Calculated properties

We ran MS0 on tetragonal ordered Ba0.5Ca0.5Te2 in P4/nbm, tetragonal and found that its computed VBM–CBM gap is 0.60 eV.
When a rhombohedral CuGePSe(11-20) slab in R3m, rhombohedral (13.4 Å thick layer) is calculated with PBEsol, the computed VBM–CBM gap is 0.00 eV.
When a monoclinic Pt7Ag5(100) slab in P2/m, monoclinic (5.9 Å thick layer) is calculated with PBEsol, the computed VBM–CBM gap is 0.00 eV.
When a cubic Y2RuCo(110) slab in Fm-3m, cubic (9.4 Å thick layer) is calculated with HSE06, the computed VBM–CBM gap is 0.00 eV.
When a slab cut parallel to the (10-10) plane of SmCd2 (film thickness ~9 Å) is calculated with PBEsol, the computed VBM–CBM gap is 0.00 eV.
We ran PBEsol on a cubic IrBiSe(001) slab in P213, cubic (12.6 Å thick layer) (remark: doubtful: the gap is so narrow that the bands may be crossed or inverted) and found that its computed VBM–CBM gap is 0.14 eV.
When a tetragonal AgZn2GaS4(100) slab in I-42m, tetragonal (8.2 Å thick layer) is calculated with HSE06, the computed VBM–CBM gap is 2.45 eV.
We ran r2SCAN on orthorhombic ordered Hf0.5Ti0.5Pd2 in Cmmm, orthorhombic and found that its computed VBM–CBM gap is 0.00 eV.
When a nanosheet of W2SnTe4Se2 is calculated with HSEsol, the computed VBM–CBM gap is 0.00 eV.
When a (11-20) film of AlB2 (about 8 Å thick) is calculated with PBEsol, the computed VBM–CBM gap is 0.00 eV.
We ran PBEsol on a monoclinic MnFeS3(010) slab in P21/m, monoclinic (6.5 Å thick layer) (remark: doubtful) and found that its computed VBM–CBM gap is 0.00 eV.
When a FeB-type zirconium monosilicide(110) slab (5.0 Å thick layer) is calculated with PBEsol, the computed VBM–CBM gap is 0.00 eV. When bulk ZrSi (B27, Pnma) is measured, the band gap is 0 eV (metallic, no gap).
We ran TM on a hexagonal SrPdP(11-20) slab in P63/mmc, hexagonal (6.1 Å thick layer) and found that its computed VBM–CBM gap is 0.00 eV.
When cubic LiVOsSn in F-43m, cubic is calculated with M08-SO, the computed VBM–CBM gap is 3.28 eV.
We ran HSE06 on a tetragonal Ti5Pt4Pd(110) slab in P4/mmm, tetragonal (3.9 Å thick layer) and found that its computed VBM–CBM gap is 0.00 eV.
We ran DD-RSH-CAM on orthorhombic BaSr2CaS4 in Cmmm, orthorhombic and found that its computed VBM–CBM gap is 3.86 eV.
When the (100) surface of Mg2Zn3S5 in Imm2 (3.9 Å film) is calculated with HISS, the computed VBM–CBM gap is 4.71 eV.
We ran PBEsol on tetragonal HfZrN2O in I4mm, tetragonal (remark: doubtful: it relaxed to a cell whose proportions differ from the given one's by over 8%) and found that its computed VBM–CBM gap is 1.65 eV.
When the (100) surface of Ca2Pt2In in C2/c (9.7 Å film) is calculated with HSE06, the computed VBM–CBM gap is 0.00 eV.
We ran HSE06 on an orthorhombic Rb2AgNbSe4(100) slab in Fddd, orthorhombic (6.0 Å thick layer) and found that its computed VBM–CBM gap is 1.06 eV.
When the (111) surface of Cs2ThI6 in Fm-3m (20.6 Å film) is calculated with HSE06, the computed VBM–CBM gap is 4.11 eV.
We ran HSE06 on trigonal Sr2CaO3 in P-3m1, trigonal and found that its computed VBM–CBM gap is 4.87 eV.
We ran r²SCAN+rVV10 on monoclinic IrPt4NiSi4 in Pm, monoclinic and found that its computed VBM–CBM gap is 0.00 eV.
When TaMnCoAl in F-43m is calculated with r2SCAN, the computed VBM–CBM gap is 0.45 eV.